Computed values

Calculations on Hg on the Al site in AlN (charge +1, spin 1, about Cs symmetry, nucleus: Al with 4 N at 1.87 to 1.92 Å, 1.92 Å from the atom with the most spin) with r2SCAN on HSE06 geometries yield a quadrupole coupling eQVzz/h of ²⁷Al of 6.01 MHz and a net spin on the atom (in its Voronoi cell) of 0.000 electrons.